GGA-PBE predicts that VOF (P2_13) has a net magnetic moment μ of 0.7 Bohr magnetons per atom.